[LC-ωPBE-D3(BJ)/SMD//B3LYP-D4] aqueous oxidation of the Si-Si bond of Si(SiH3)(CH3)(OH)-SiH3 (a cluster model of silicon with carbon) by H2O2, 3 further explicit waters, etchant at 1 mol/L, multistep oxidation (remark: this method missed its lab check): activation free energy at 25 °C (largest rise from the reactants or any earlier minimum) = 142.1 kJ mol⁻¹, log10 of the reaction rate per bond in 1/s from the Eyring equation at 25 °C with 1 M etchant = -12.1
[ωB97M-V//r2SCAN+rVV10] alpha-cristobalite SiO₂ (101) surface, single silanol coverage 4.9 /nm², reaction O-WF5* + Si2H6 → O-WHF4* + SiH2(SiH3)F (ligand swap with a co-reactant; following O-H* + WF6 → O-WF5* + HF; the grafted W is bonded to one O of the surface), 1.63 nm² cell (remark: not checked against measurements): ΔE‡ (from the adsorbed state) = 1.13 eV, TS energy vs. separated reactants = 0.72 eV, activation energy of the reverse reaction starting from the adsorbed products = 0.83 eV, effective energy barrier including the desorption step (largest climb from any state to any later state) = 1.13 eV
[r2SCAN molecular dynamics] fluorinated monoclinic HfO₂(1̄11) with 18.3 × 10¹⁴ F atoms/cm², one impact of a neutral 15 eV Ar atom, incident along the normal, aimed at a point 0.1 Å from the highest atom, which is F, on a line that passes 0.08 Å from F 1.8 Å above the top and 0.69 Å from Hf at the top, slab at 0 K (remark: the total energy wasn't well conserved; one trajectory, not a mean): final KE of the retained atoms (t = 177 fs) = 5.50 eV, final potential energy gain after 177 fs = 7.42 eV, dissipated energy E_diss from damping that mimics the surrounding solid (end of run, 177 fs) = 1.93 eV
[PBE0-D3(BJ)//ωB97X-D3(BJ)] OAc⁻ formation from Ni(OAc)₂ by gas-phase DEA with loss of neutral Ni(OAc) (remark: not checked against measurements; a ground state's spin is unsure): thermodynamic energy threshold E_thr at 0 K = 1.07 eV
[RPBE ΔSCF on r2SCAN+rVV10 geometries] bare W(110), C atom (in C8H23N4Zr; bonded to 3 H and N; one of 7 alike) of reacted Zr(NMe2)4 (split into C8H23N4Zr (on W) and H (on W)), coverage 0.88 per nm² (remark: not checked against measurements; other products may be lower): ΔBE(C 1s) vs. C bonded to 3 H and N in Zr(NMe2)4(g), after adding the work function Φ of the adsorbate-free surface = -0.63 eV
[transition-state theory on ωB97M(2)//PBE0-D3(BJ)] the gas-phase reaction Ru(dmpd)2 + NH3 → Ru(dmpd)(NH2) + Hdmpd, dmpd: 2,4-dimethylpentadienyl (remark: not checked against measurements; the saddle lies below the separated products; the barrier from the reactants' complex may be much higher): lg(k′/s⁻¹) at 200 °C and 100 Pa coreactant partial pressure, pseudo-first-order = -11.3, lg(k′/s⁻¹) at 300 °C and 100 Pa coreactant partial pressure, pseudo-first-order = -7.4, lg(k′/s⁻¹) at 400 °C and 100 Pa coreactant partial pressure, pseudo-first-order = -4.8
[r2SCAN+rVV10//PBE0-D3(BJ)] gas-phase reaction SiI3CH2CHCH2 → CH2CHCH2 + SiI3 (remark: not checked against measurements): Δ_rH(298 K) = 247.6 kJ mol⁻¹
[rev-vdW-DF2] cyclo[CH2CH2CH2CH2CH] adsorbed on Hf/N-terminated HfN(100) (remark: the program warned about an electronic state): Bader net charge Q_ads = -0.65 e, adsorbate-induced work function change, one adsorbate per 1.03 nm² = 0.10 eV, upper end of the adsorbate's harmonic vibrational spectrum = 2987 cm-1
[r2SCAN+rVV10] free-standing (100) slab of polar orthorhombic (Pca21) ZrO₂ with 2 cation layers, polar axis c, with 2 × (O replaced by 2 F) on each face per 26 Å² cell (remark: not checked against measurements): σ_surf along the 5.06 Å cell vector (tension-positive convention) = 0.46 N/m, surface stress σ_s perpendicular to the 5.06 Å cell vector (negative if compressive) = -0.36 N/m, unsigned shear surface stress along the cell's 5.06 Å side = 0.59 N/m
[ωB97M-V//r2SCAN+rVV10] hydroxyl-covered hexagonal La₂O₃(0001) (OH coverage 10.0 nm⁻²), full inhibitor layer of aniline (bound by aniline + OH* → C6H6N* + H2O), 1.20 nm² cell, 3.3 molecules per nm² (remark: r2SCAN+rVV10 missed its lab check on layers' densities and losses; sensitive to the site; the full layer is unfavourable at 200 °C and 100 Pa; the slab has a lower form): average reaction energy per molecule = 0.32 eV, energy change on re-adsorption of the most loosely bound inhibitor molecule = 0.56 eV
[PBEsol on rescaled r2SCAN geometries] tetragonal Ru-Al compound Ru₂Al₃ [I4/mmm, tetragonal], point defect Clᵢ, under 1 bar each of HCl and H2, if no compound forms (remark: not checked against measurements): log₁₀ solubility of Cl (Cl/host atomic ratio) at 100 °C = -70.7, log₁₀ solubility of Cl (Cl/host atomic ratio) at 400 °C = -41.8, log₁₀ solubility of Cl (Cl/host atomic ratio) at 800 °C = -28.3
[r2SCAN-D4//ωB97X-D3(BJ)] gas-phase ligand exchange between TiI₄ and SiH₂Cl₂ to form TiClI₃ and SiH₂ClI (remark: not checked against measurements): 298 K activation enthalpy for the singlet channel measured from the separated-reactant asymptote = 103.7 kJ mol⁻¹